DFT results

[PBEsol] HfSn3O8 (No. 47), P = 3 GPa: orientationally averaged effective hole mass (harmonic average) = 0.965 mₑ
[PBEsol] sillimanite (Al2SiO5): orientationally averaged effective hole mass (harmonic average) = 2.422 mₑ
[PBE+U] Zr2N2O (No. 139) (remark: doubtful): orientationally averaged effective hole mass (harmonic average) = 0.726 mₑ
[r2SCAN] InB5N6 (Cm) (remark: doubtful): orientationally averaged effective hole mass (harmonic average) = 1.062 mₑ
[PBE] Cd4SeTe3 (No. 8), biaxial ε∥ = +1.2%, (100) plane: orientationally averaged effective hole mass (harmonic average) = 0.137 mₑ, elastic strain energy = 1.897 meV atom⁻¹, mean in-plane stress σ∥ (positive = tensile) = 0.801 GPa
[PBE] Pb2P2S7 (No. 5), ε_[001] = -0.5%, uniaxial (remark: doubtful: it relaxed to a cell whose proportions differ from the given one's by over 8%): orientationally averaged effective hole mass (harmonic average) = 1.033 mₑ, elastic strain energy = 0.027 meV atom⁻¹, uniaxial tensile stress (negative in compression) = -0.093 GPa
[PBE] Hf2GeSiO8 (P3m1): orientationally averaged effective hole mass (harmonic average) = 1.463 mₑ
[PBEsol] Li4NCl (No. 166), biaxial ε∥ = -1%, (0001) plane (remark: doubtful): orientationally averaged effective hole mass (harmonic average) = 0.977 mₑ
[PBEsol+D3(BJ)] Li4SrN2 (I41/amd), -1.5% biaxial strain in the (001) plane, other dimensions held: orientationally averaged effective hole mass (harmonic average) = 4.059 mₑ
[rSCAN] Cu2GaAlSe4 (I-4): orientationally averaged effective hole mass (harmonic average) = 0.302 mₑ
[PBEsol] PbSbS2Br (No. 12), ε_[100] = -1%, uniaxial (remark: doubtful): orientationally averaged effective hole mass (harmonic average) = 0.658 mₑ
[PBE+D3(BJ)] Ga2TeSe (No. 164): orientationally averaged effective hole mass (harmonic average) = 0.134 mₑ, modulus of rigidity (Hill average) = 18.18 GPa, isotropic Young's modulus in the Voigt–Reuss–Hill (VRH) scheme = 45.17 GPa, C11 = 80.63 GPa, C12 = 21.27 GPa
[GFN1-xTB (tight binding)] GeSi11 (No. 115), +3.6% biaxial (001) strain at constant perpendicular cell length: orientationally averaged effective hole mass (harmonic average) = 0.295 mₑ, elastic strain energy = 28.75 meV atom⁻¹, mean in-plane stress σ∥ (positive = tensile) = 5.061 GPa
[LDA] ZnSnO2 (P4mm) (remark: doubtful): orientationally averaged effective hole mass (harmonic average) = 0.964 mₑ
[revPBE+D3(BJ)] Al3P2As (No. 156), +2.4% biaxial (0001) strain at constant perpendicular cell length: orientationally averaged effective hole mass (harmonic average) = 0.314 mₑ, elastic strain energy = 15.17 meV atom⁻¹, mean in-plane stress σ∥ (positive = tensile) = 4.689 GPa
[PBEsol] 27R-SiC: orientationally averaged effective hole mass (harmonic average) = 0.624 mₑ [experiment: SiC (6H, P63mc): hole mass 1 m_e]
[PBEsol] thortveitite-type In2Ge2O7 (C2/m), +2.4% uniaxial strain along [001]: orientationally averaged effective hole mass (harmonic average) = 1.329 mₑ, elastic strain energy = 3.107 meV atom⁻¹, uniaxial tensile stress (negative in compression) = 3.254 GPa
[WC] PbSiO3 (No. 221), biaxial ε∥ = +1.6%, (111) plane: orientationally averaged effective hole mass (harmonic average) = 0.501 mₑ
[revPBE] Pb2TiZrO6 (Amm2): orientationally averaged effective hole mass (harmonic average) = 0.565 mₑ
[LDA] Li2PbNb2O7 (No. 139): orientationally averaged effective hole mass (harmonic average) = 1.027 mₑ
[PBE] ZnHfO3 (R3c): orientationally averaged effective hole mass (harmonic average) = 2.298 mₑ
[WC] SnSiC2 (No. 186): orientationally averaged effective hole mass (harmonic average) = 0.518 mₑ
[PBE] CuAuRe2O8 (I-4) (remark: doubtful): orientationally averaged effective hole mass (harmonic average) = 3.088 mₑ
[TPSS] MgHf2O5 (No. 63) (remark: doubtful): orientationally averaged effective hole mass (harmonic average) = 1.043 mₑ
[PBE] beta-LiAlH4, ε_[001] = -1%, uniaxial: orientationally averaged effective hole mass (harmonic average) = 1.063 mₑ
[PBE] Mg3Al2N4 (C2/c), +1% biaxial strain in the (100) plane (remark: doubtful): orientationally averaged effective hole mass (harmonic average) = 0.715 mₑ
[r2SCAN] Cs3RbLi2In2I12 (No. 160): orientationally averaged effective hole mass (harmonic average) = 0.963 mₑ
[vdW-DF2] In2GaAlP4 (R3m), -2.4% uniaxial strain along [11-20]: orientationally averaged effective hole mass (harmonic average) = 0.198 mₑ
[LDA] CsRbMg2F6 (P-6m2) (remark: doubtful): orientationally averaged effective hole mass (harmonic average) = 5.738 mₑ
[PBE] Mg3Zn5SSe7 (No. 6), biaxial ε∥ = -1.5%, (010) plane: orientationally averaged effective hole mass (harmonic average) = 0.385 mₑ, elastic strain energy = 3.534 meV atom⁻¹, mean in-plane stress σ∥ (positive = tensile) = -1.493 GPa
[RPBE] Cu2InAlO4 (No. 164) (remark: doubtful): orientationally averaged effective hole mass (harmonic average) = 3.175 mₑ
[PBE] Nb2O5 (No. 139) (remark: doubtful): orientationally averaged effective hole mass (harmonic average) = 1.463 mₑ